Computed values

HSE06 gives ordered Hf0.5Ti1.5CN (#166) a DOS near E_F (about ±0.2 eV) of 0.252 states/eV per atom.
PBEsol gives Ru2IrO6 (#164) (+1.6% biaxial strain in the (0001) plane) a DOS near E_F (about ±0.2 eV) of 0.338 states/eV per atom, an E(ε) − E(0) of 6.506 meV per atom and an average in-plane normal stress (+ tensile, − compressive) of 7.446 GPa.
PBEsol gives ordered In0.75Ga0.25As (#139) a DOS near E_F (about ±0.2 eV) of 0.544 states/eV per atom.
PBEsol gives WPt5 (#123) a DOS near E_F (about ±0.2 eV) of 1.201 states/eV per atom.